Calculations on Sn(Bi) (site 4 of 5) in trigonal Bi₅SbTe₉ [P3m1, No. 156] (site fraction 1/15) with r2SCAN+D3(BJ) yield a length of lattice vector a of 4.364 Å, a c of 31.30 Å, an average nearest-neighbor distance at the 6-coordinate dopant site of 3.095 Å and an atomic volume change ΔΩ/Ω0 of -0.651 %.

Calculations on tetragonal CuAlSe₂(101) [P4₂/m, No. 84] (12.5 Å thick film) with HSE12 (remark: doubtful: it includes the strain energy of another functional's geometry) yield a surface energy σ of 0.38 J m-2.

Calculations on tetragonal CrRh₈(110) [I4/mmm, No. 139] (11.3 Å thick film) with GGA-PBEsol yield an electronic DOS in a window of about ±0.2 eV centered on the Fermi energy of 1.239 states/eV per atom.

Calculations on the (110) surface of InNiBi [F-43m] (11.2 Å film) with GGA-PBEsol yield an electronic DOS in a window of about ±0.2 eV centered on the Fermi energy of 0.497 states/eV per atom.

With LDA, we obtain for Fe(Bi) in tetragonal Bi₂O₂Se [I4/mmm, No. 139] (site fraction 1/10) (remark: doubtful: it includes the strain energy of another functional's geometry) a substitutional energy of 1.04 eV.

Calculations on orthorhombic Pd₈AuIn₂(001) [Immm, No. 71] (6.0 Å thick film) with r2SCAN+SOC (remark: doubtful: it includes the strain energy of another functional's geometry) yield a surface energy σ of 1.53 J m-2.

Calculations on tetragonal TaNb₄CN₄(110) [I4mm, No. 107] (8.8 Å thick film) with HSEsol (remark: doubtful: it includes the strain energy of another functional's geometry) yield a surface energy σ of 1.65 J m-2.

With r2SCAN+SOC, we obtain for monoclinic GeSiCSn [Pm, No. 6] an electronic DOS in a window of about ±0.4 eV centered on the Fermi energy of 0.137 states/eV per atom.

Calculations on a neutral Pt-on-Si antisite (site 4 of 8) in Ti6PtNiSi8 [Pm] (32-atom cell, from the pure elements) with r2SCAN+rVV10 yield an energy of formation of -0.68 eV.

With TM, we obtain for N(C) in hexagonal Ta₃ZnC₂ [P6₃/mmc, No. 194] (site fraction 1/16) an electronic DOS in a window of about ±0.4 eV centered on the Fermi energy of 0.409 states/eV per atom.

With r2SCAN+rVV10, we obtain for Fe14GaGe [Cmmm] an electronic DOS in a window of about ±0.4 eV centered on the Fermi energy of 0.594 states/eV per atom, a DOS spin polarization near EF of -40.85 % and a maximum spin magnetic moment on a single atom of 2.832 Bohr magnetons.

Calculations on Sn substituting for Ti in ZrTiTe4 [P2/m] (1 in 4) with LDA yield an electronic DOS in a window of about ±0.4 eV centered on the Fermi energy of 0.419 states/eV per atom.